crystal & system & method & remark & zero-point energy correction to the barrier relative to the adsorbed reactant [eV] & transition-state ZPVE relative to that of the separated reactants [eV] & ZPE correction to the reactant adsorption energy [eV] \\
\hline
amorphous SiO$_{2}$ surface bearing 4.1 Si-CH$_{3}$ groups per square nanometer & etch step (*O)3Si(CH3) + HCl(g) → (*O)3SiCl + CH4(g) (HCl replacing CH3), reaction site: Si, initial bonds to O: 1.62, 1.64 and 1.67 Å, to C: 1.85 Å, bond broken: 1.85 Å, cell area: 1.45 nm² & r2SCAN+rVV10 & one patch of a glass that a learned potential made; one site of one small amorphous model & -0.03 & 0.02 & 0.04 \\